Relaxed structures from a DFT study of Na at the Σ5 (310)[001] symmetric tilt grain boundary in bcc Mo

They can include metastable forms and reference structures, such as a clean host or a free molecule. Learned potentials proposed many of the starting structures, and made any amorphous part.

A slab (Mo130Na), relaxed in r2SCAN with the first 15 atoms held:
131
Lattice="7.8769 4.9818 0 -7.8769 4.9818 0 0 0 37.72" pbc="T T F"
Mo -1.161 1.522 17.173
Mo 1.989 1.522 17.173
Mo -2.737 6.504 17.173
Mo 0.414 6.504 17.173
Mo 3.565 6.504 17.173
Mo -4.721 4.457 18.357
Mo -1.57 4.457 18.357
Mo 1.581 4.457 18.357
Mo 4.732 4.457 18.357
Mo 0.005 9.439 18.357
Mo -1.973 1.498 19.564
Mo 1.178 1.498 19.564
Mo -3.548 6.48 19.564
Mo -0.397 6.48 19.564
Mo 2.754 6.48 19.564
Na 0.327 0.784 4.542
Mo -2.831 3.395 6.491
Mo 0.328 3.428 6.508
Mo 3.486 3.395 6.492
Mo -1.253 8.382 6.5
Mo 1.907 8.381 6.498
Mo -1.255 1.568 7.267
Mo 1.903 1.568 7.268
Mo -2.838 6.542 7.284
Mo 0.324 6.544 7.282
Mo 3.485 6.543 7.283
Mo 0.324 9.483 8.242
Mo -4.406 4.507 8.255
Mo -1.259 4.512 8.256
Mo 1.905 4.512 8.256
Mo 5.053 4.506 8.254
Mo -2.825 2.499 9.294
Mo 0.326 2.499 9.29
Mo 3.476 2.499 9.295
Mo -1.251 7.48 9.291
Mo 1.903 7.48 9.291
Mo -5.978 5.488 10.253
Mo -2.826 5.485 10.256
Mo 0.325 5.487 10.258
Mo 3.476 5.486 10.256
Mo 6.627 5.488 10.253
Mo -4.4 3.505 11.269
Mo -1.248 3.505 11.271
Mo 1.902 3.505 11.271
Mo 5.053 3.505 11.269
Mo 0.327 8.488 11.266
Mo 0.32 1.514 12.265
Mo -4.407 6.496 12.267
Mo -1.255 6.496 12.266
Mo 1.896 6.496 12.266
Mo 5.047 6.496 12.268
Mo -5.981 4.505 13.258
Mo -2.831 4.505 13.259
Mo 0.32 4.505 13.258
Mo 3.471 4.505 13.258
Mo 6.622 4.505 13.258
Mo -1.252 2.519 14.249
Mo 1.898 2.518 14.249
Mo -2.828 7.501 14.248
Mo 0.323 7.502 14.248
Mo 3.473 7.501 14.248
Mo 0.328 0.51 15.247
Mo -4.398 5.491 15.248
Mo -1.247 5.492 15.247
Mo 1.903 5.492 15.248
Mo 5.054 5.491 15.248
Mo -2.841 3.519 16.25
Mo 0.31 3.519 16.249
Mo 3.461 3.519 16.25
Mo -1.265 8.501 16.25
Mo 1.885 8.501 16.25
Mo -3.457 3.494 20.467
Mo -0.306 3.494 20.467
Mo 2.845 3.494 20.467
Mo -1.881 8.475 20.467
Mo 1.27 8.475 20.467
Mo -0.321 0.481 21.474
Mo -5.047 5.463 21.474
Mo -1.896 5.463 21.474
Mo 1.255 5.463 21.474
Mo 4.406 5.463 21.474
Mo -1.89 2.495 22.485
Mo 1.261 2.495 22.485
Mo -3.466 7.477 22.485
Mo -0.315 7.477 22.485
Mo 2.836 7.477 22.485
Mo -6.612 4.481 23.461
Mo -3.462 4.481 23.461
Mo -0.311 4.481 23.461
Mo 2.84 4.481 23.461
Mo 5.991 4.481 23.461
Mo -0.312 1.491 24.459
Mo -5.038 6.472 24.459
Mo -1.887 6.472 24.459
Mo 1.263 6.472 24.459
Mo 4.414 6.473 24.459
Mo -5.046 3.489 25.462
Mo -1.895 3.489 25.462
Mo 1.256 3.489 25.462
Mo 4.406 3.489 25.462
Mo -0.32 8.47 25.462
Mo -6.621 5.475 26.452
Mo -3.47 5.475 26.452
Mo -0.319 5.475 26.452
Mo 2.831 5.475 26.452
Mo 5.982 5.475 26.452
Mo -3.466 2.475 27.462
Mo -0.315 2.475 27.462
Mo 2.836 2.475 27.462
Mo -1.89 7.457 27.462
Mo 1.26 7.457 27.462
Mo -5.041 4.471 28.43
Mo -1.89 4.471 28.43
Mo 1.26 4.471 28.43
Mo 4.411 4.471 28.43
Mo -0.315 9.453 28.43
Mo -1.891 1.496 29.476
Mo 1.26 1.496 29.476
Mo -3.467 6.478 29.476
Mo -0.316 6.478 29.476
Mo 2.835 6.478 29.476
Mo -3.472 3.544 30.438
Mo -0.321 3.544 30.438
Mo 2.83 3.544 30.438
Mo -1.896 8.526 30.438
Mo 1.254 8.526 30.438
Mo -0.317 0.399 31.228
Mo -5.043 5.381 31.228
Mo -1.892 5.381 31.228
Mo 1.259 5.381 31.228
Mo 4.409 5.381 31.228

A slab (Mo129Na), relaxed in r2SCAN with the first 15 atoms held:
130
Lattice="7.8769 4.9818 0 -7.8769 4.9818 0 0 0 37.72" pbc="T T F"
Mo -1.161 1.522 17.173
Mo 1.989 1.522 17.173
Mo -2.737 6.504 17.173
Mo 0.414 6.504 17.173
Mo 3.565 6.504 17.173
Mo -4.721 4.457 18.357
Mo -1.57 4.457 18.357
Mo 1.581 4.457 18.357
Mo 4.732 4.457 18.357
Mo 0.005 9.439 18.357
Mo -1.973 1.498 19.564
Mo 1.178 1.498 19.564
Mo -3.548 6.48 19.564
Mo -0.397 6.48 19.564
Mo 2.754 6.48 19.564
Na -1.248 5.765 4.541
Mo -2.827 3.4 6.5
Mo 0.332 3.4 6.498
Mo 3.471 3.393 6.49
Mo -1.247 8.408 6.508
Mo 1.911 8.375 6.491
Mo -1.251 1.561 7.282
Mo 1.911 1.561 7.282
Mo -2.83 6.55 7.267
Mo 0.329 6.55 7.267
Mo 3.465 6.542 7.283
Mo -1.251 4.501 8.242
Mo -4.399 4.506 8.254
Mo 1.896 4.506 8.255
Mo 5.043 4.512 8.256
Mo 0.33 9.493 8.257
Mo -2.826 2.497 9.29
Mo 0.328 2.497 9.29
Mo 3.477 2.498 9.294
Mo -1.249 7.481 9.289
Mo 1.901 7.48 9.295
Mo -5.975 5.485 10.256
Mo -2.824 5.487 10.253
Mo 0.324 5.487 10.253
Mo 3.476 5.485 10.256
Mo 6.627 5.486 10.258
Mo -4.398 3.504 11.269
Mo -1.248 3.505 11.266
Mo 1.903 3.504 11.269
Mo 5.054 3.504 11.271
Mo 0.327 8.486 11.271
Mo 0.322 1.514 12.265
Mo -4.404 6.496 12.267
Mo -1.254 6.496 12.265
Mo 1.895 6.496 12.267
Mo 5.047 6.496 12.266
Mo -5.98 4.505 13.259
Mo -2.83 4.504 13.258
Mo 0.321 4.505 13.258
Mo 3.471 4.506 13.258
Mo 6.622 4.505 13.258
Mo -1.252 2.52 14.248
Mo 1.899 2.519 14.248
Mo -2.827 7.501 14.249
Mo 0.323 7.501 14.249
Mo 3.474 7.501 14.248
Mo 0.328 0.51 15.247
Mo -4.398 5.491 15.248
Mo -1.247 5.492 15.247
Mo 1.904 5.492 15.248
Mo 5.055 5.492 15.247
Mo 0.31 3.519 16.25
Mo 3.461 3.519 16.249
Mo -1.265 8.501 16.25
Mo -2.84 3.519 16.251
Mo 1.886 8.501 16.25
Mo -3.456 3.493 20.469
Mo -0.305 3.493 20.469
Mo 2.846 3.493 20.468
Mo -1.882 8.475 20.466
Mo 1.268 8.476 20.47
Mo -0.318 0.48 21.474
Mo -5.044 5.463 21.475
Mo -1.895 5.463 21.473
Mo 1.254 5.462 21.476
Mo 4.406 5.463 21.475
Mo -1.889 2.495 22.487
Mo 1.26 2.493 22.48
Mo -3.464 7.475 22.486
Mo -0.312 7.475 22.485
Mo 2.838 7.475 22.48
Mo -6.614 4.48 23.462
Mo -3.463 4.476 23.465
Mo -0.308 4.476 23.464
Mo 2.844 4.479 23.462
Mo 5.992 4.475 23.462
Mo -0.31 1.482 24.453
Mo -5.036 6.473 24.464
Mo -1.886 6.469 24.457
Mo 1.264 6.473 24.464
Mo 4.416 6.464 24.454
Mo -5.04 3.483 25.452
Mo -1.893 3.484 25.481
Mo 1.254 3.484 25.453
Mo 4.411 3.484 25.464
Mo -0.32 8.466 25.463
Mo -6.616 5.473 26.458
Mo -3.46 5.468 26.451
Mo -0.325 5.468 26.451
Mo 2.831 5.472 26.458
Mo 5.984 5.472 26.456
Mo -3.462 2.479 27.428
Mo -0.313 2.479 27.427
Mo 2.846 2.466 27.462
Mo -1.888 7.445 27.47
Mo 1.256 7.448 27.461
Mo -5.025 4.447 28.425
Mo 1.251 4.448 28.425
Mo 4.418 4.476 28.427
Mo -0.316 9.457 28.427
Mo -1.887 4.479 28.499
Mo -1.888 1.493 29.494
Mo 1.273 1.498 29.485
Mo -3.474 6.472 29.453
Mo -0.302 6.473 29.453
Mo 2.827 6.48 29.484
Mo -3.552 3.516 30.336
Mo -0.233 3.516 30.335
Mo 2.869 3.547 30.413
Mo -1.891 8.515 30.433
Mo 1.225 8.529 30.415
Mo -0.355 0.366 31.243
Mo 4.455 5.349 31.243
Mo -5.066 5.447 31.202
Mo 1.287 5.447 31.202
